Computed values

Compound & Space group & System & Functional & Remark & Result \\
\hline
Co(acac)3(ad) → Co(acac)2(ad) + acac(ad) at the cobalt (0001) surface & - & acac: acetylacetonate & harmonic transition-state theory on RPBE//rev-vdW-DF2 & close to its periodic image, so may depend on the cell's size; it probably has a faster way to split; no saddle, and the path may rise further; the reactant is unbound in this method, so this means little & base-10 logarithm of the forward reaction rate constant in s⁻¹ at 200 °C 11.2; base-10 logarithm of the forward reaction rate constant in s⁻¹ at 300 °C 11.5; base-10 logarithm of the forward reaction rate constant in s⁻¹ at 400 °C 11.7 \\
ZrO$_{2}$(001) (monoclinic, hydroxylated, 7.5 bridging OH/nm²) & - & band of the O-H stretch of hydrogen-bonded OH bonded to two Zr (the lower in wavenumber of 2 such; one mode per cell) at the reacting site after the step O-H* + MoO2Cl2 → O-MoO2Cl* + HCl, 1.1 nm² cell & r²SCAN+rVV10 & the product may have lower forms & average interatomic distance in the bonds that stretch 0.993 Å; Cartesian interatomic force constant along the bond 35.4 eV/Å²; H···O hydrogen-bond length 1.79 Å \\
cubic CoSi$_{2}$ & Fm$\bar{3}$m & additional atom of carbon, having taken the site of one Co, which it pushed off & LAK + defect scattering theory & not checked against measurements; less reliable, as a host atom has left its site; another form may be the real one; probably only metastable against splitting into two defects & specific residual resistivity (dilute limit) 21.1 μΩ cm per at.% \\
ordered Hf$_{0.5}$Zr$_{0.5}$O$_{2}$ & Pc & (C$_{\mathrm{O}}$ + Mg$_{\mathrm{Hf}}$) complex, polar orthorhombic phase, Hf and Zr in alternate (001) planes, charge -1, spin 1/2, on the O site with 2 Hf and 1 Zr at a mean 2.11 Å, about C1 symmetry, nucleus: O with 1 C at 1.40 Å, 1 Mg at 2.01 Å and 1 Zr at 2.14 Å, 1.4 Å from the atom with the most spin & DD-PBE0 on HSE06 geometries & - & isotropic hyperfine interaction with the oxygen-17 nucleus -14.0 MHz; axial component of the ¹⁷O hyperfine tensor, (A∥ − A$_{iso}$)/2 -20.7 MHz; ¹⁷O quadrupolar coupling constant C$_{Q}$ -7.49 MHz; integrated spin magnetization in the atom's Voronoi volume 0.119 electrons \\
gaseous BBr & - & name: boron monobromide & binary-encounter-Bethe (BEB) theory on G0W0 levels//ωB97X-D3(BJ) & not checked against measurements & total ionization cross section at an incident electron energy of 70 eV 6.09 Å²; total ionization cross section at an incident electron energy of 100 eV 5.68 Å²; total ionization cross section at an incident electron energy of 200 eV 4.24 Å²; total ionization cross section at an incident electron energy of 500 eV 2.37 Å²; total ionization cross section at an incident electron energy of 1000 eV 1.41 Å² \\
rhombohedral CaSi$_{2}$ & R$\bar{3}$m & chemical (antisite) disorder, long-range order parameter 0.75, where 1 is ordered and 0 random & LDA on PBEsol geometries & the lattice partly rebuilt itself on relaxing & N(E$_{F}$) 0.28 states/(eV atom); excess energy per atom over the defect-free crystal 0.170 eV per atom \\
monoclinic InGaZnO$_{4}$ & P2/m & (N$_{\mathrm{O}}$ + N$_{\mathrm{O}}$) complex, Ga and Zn ordered in rows, charge -1, spin 1/2, on the O site with 2 Ga and 2 Zn at a mean 2.03 Å and the O site with 2 Ga and 2 Zn at a mean 2.03 Å, about C1 symmetry, nucleus: Zn with 1 N at 1.98 Å and 3 O at 1.98 to 2.01 Å, 1.98 Å from the atom with the most spin & HSE06 hybrid DFT & the isotropic part lacks core polarization & principal component of A(⁶⁷Zn) with the smallest absolute value -21.7 MHz; ⁶⁷Zn principal hyperfine coupling constant (intermediate in magnitude) -23.2 MHz; ⁶⁷Zn HFC tensor eigenvalue of greatest magnitude -26.6 MHz \\
Ce-doped antipolar orthorhombic Pbca ZrO$_{2}$ with 12.5% of the cation sites occupied by Ce & - & clamped to the polar phase's (001) plane at -2% biaxial strain, in its own lowest orientation, one quasi-random Zr28Ce4O64 cell & GGA-PBEsol & not checked against measurements & energy relative to the polar o-phase (Pca2_1) film -29.4 meV per formula unit \\